Calculated properties

Mn$_6$Ni$_{16}$Si$_7$ (#225), (100)-oriented surface | r2SCAN meta-GGA | surface energy: 2.31 J/m2
CaAg$_2$Zn$_3$ (#191), (21$\bar{3}$1)-oriented surface | r2SCAN meta-GGA | surface energy: 1.00 J/m2
HfZrC (#74), (011)-oriented surface | r2SCAN meta-GGA | surface energy: 2.39 J/m2
In2AlN3 (Cmc21), (100) surface | DFT (PBEsol) | surface energy: 1.61 J/m2
Fe6CoSi (R-3m), (11-20) surface | r2SCAN meta-GGA | surface energy: 2.43 J/m2
Ti$_2$GeC MAX phase (#194), (10$\bar{1}$0)-oriented surface | r2SCAN meta-GGA | surface energy: 1.83 J/m2
Ta3Zn2N (P4132), (211) surface | r2SCAN meta-GGA | surface energy: 2.71 J/m2
Sn$_2$As$_2$Te$_5$ (#164), (0001)-oriented surface | r²SCAN+rVV10 | surface energy: 0.17 J/m2
Hf$_3$Se$_2$ (#139), (001)-oriented surface | r²SCAN+D4 | surface energy: 0.18 J/m2
SmZnPO (#166), (10$\bar{1}$4)-oriented surface | r2SCAN meta-GGA | surface energy: 0.70 J/m2
Zn$_4$O$_3$Se (#121), (110)-oriented surface | r2SCAN meta-GGA | surface energy: 0.70 J/m2
La$_3$In$_2$Ga$_3$O$_{12}$ (#230), (100)-oriented surface | r2SCAN meta-GGA (remark: may be polar) | surface energy: 1.49 J/m2
Bi$_2$MnSe$_4$ (#12), (31$\bar{2}$)-oriented surface | r2SCAN meta-GGA | surface energy: 0.34 J/m2
Zr$_2$CuSi$_2$ (#12), (20$\bar{1}$)-oriented surface | r2SCAN meta-GGA | surface energy: 2.03 J/m2
Y$_4$PdZn (#216), (100)-oriented surface | r2SCAN meta-GGA | surface energy: 1.15 J/m2
Ti2PtGa (P4/mmm), (111) surface | r2SCAN meta-GGA | surface energy: 1.73 J/m2